First-principles data

According to HSE06, ZrSn2S3Se3 (R3) (remark: doubtful: it includes the strain energy of another functional's geometry) has a ΔEf of -0.7 eV per atom. At the PET-OMat-S (machine-learned potential) level, Ti2Ir3CuSi4 (P-4m2) shows an elastic modulus C44 of 33.98 GPa and a Voigt-Reuss-Hill Poisson ratio ν_VRH of 0.399. At the r²SCAN level, In4AlP4Sb (R3m) (uniaxially strained by +0.5% along [0001]) shows an average Poisson strain of -0.099 %. According to r²SCAN, CuPN2 (I-42d) ((100) biaxial strain, ε = +1.6%) has a V/N of 10 Å3/atom. According to GGA-PBEsol, Zr3As4 (I-43d) has a mean density of states in a window of roughly ±0.4 eV centred on EF of 0.269 states/eV per atom. According to SCAN+rVV10, Pb2ScTaO6 (Pmm2) (remark: doubtful) has a directional harmonic mean hole mass ⟨1/mh*⟩⁻¹ of 0.546 m₀. At the mBEEF level, In6P4AsSb (P3m1) shows a calculated bandgap energy of 0.0 eV. According to OFR2, Pd4In3Sn2Sb (P3m1) has a V/N of 21 Å3/atom. At the r²SCAN level, Bi2Ir2O7 (Fd-3m) shows a mean density of states in a window of roughly ±0.4 eV centred on EF of 0.341 states/eV per atom. According to MACE-MPA-0 (machine-learned potential), Mn2Co3GaS8 (R-3m) (remark: not the ground state) has a G_Hill of 34.72 GPa, a Young's modulus E in the Hill approximation of 88.68 GPa, an elastic modulus C11 of 114.7 GPa, an elastic modulus C12 of 40.27 GPa, an elastic modulus C13 of 42.35 GPa and an elastic modulus C33 of 117.0 GPa. According to WC, In3Ga5As8 (R3m) (R3m ordering, 12% unlike pairs) (remark: doubtful: it includes the strain energy of another functional's geometry) has a ΔEf of -0.3 eV per atom. According to PBEsol+DMFT, CoCu4 (P42/m) has a largest screened d-shell local moment in the paramagnetic phase of 0.992 Bohr magnetons, a largest instantaneous d-shell moment m_inst of 1.601 Bohr magnetons and a quasiparticle mass renormalization of 2.473. According to HSE06+D3, CO2 (P4_2/mnm) (at 4 GPa) has a volume change of -21.78 %. At the GGA-PBEsol level, α-Ta2C (P-3m1) ((11-20)-plane biaxial strain: +3%, cell clamped out of plane) (remark: doubtful) shows an average electron speed at the Fermi level of 3.734 10⁵ m/s. According to r²SCAN, Ag2Cu4Pt (Imm2) has a calculated bandgap energy of 0.0 eV. According to HSE12s, HfFe2Pd9 (P4/mmm) (+1% biaxial strain in the (110) plane) has a mean density of states in a window of roughly ±0.4 eV centred on EF of 0.301 states/eV per atom, a DOS spin polarization near EF of -19.06 % and a highest spin magnetic moment among all atomic sites of 4.083 Bohr magnetons. At the GGA-PBEsol level, BaSrZr2O6 (Imm2) (+2% uniaxial strain along [100]) shows an electron effective mass m* of 0.68 m₀. According to PET-OMAD-S (machine-learned potential), Sr2SnSb2 (Immm) has a frequency of the lowest Γ-point optical mode (negative values denote imaginary frequencies) of 63.45 1/cm. According to HSE06, RbMgAs (P4/nmm) has a ΔEf of -0.8 eV per atom. According to MS0, anti-CdI2-type Ti2O (P-3m1) (-3% uniaxial strain along [1-100]) has a mean density of states in a window of roughly ±0.2 eV centred on EF of 0.337 states/eV per atom, an average electron speed at the Fermi level of 4.164 10⁵ m/s, a strain energy per atom of 11.11 meV per atom and a uniaxial stress (tension positive) of -8.970 GPa. According to GGA-PBEsol, CuIn3 (P3m1) has a mean density of states in a window of roughly ±0.4 eV centred on EF of 0.407 states/eV per atom. According to GGA-PBEsol, Cu9Ni2Au (P4/mmm) has a ΔEf of 0.0 eV per atom. At the r²SCAN level, SnPb3 (Pmmn) shows a calculated bandgap energy of 0.0 eV. According to r2SCAN+D3(BJ), Ta2Sn3Te10 (P-3m1) ((0001) biaxial strain, ε = +2%) has a mean density of states in a window of roughly ±0.4 eV centred on EF of 0.495 states/eV per atom, a strain energy per atom of 6.792 meV per atom and an average in-plane stress (σxx + σyy)/2 (tensile > 0) of 1.791 GPa.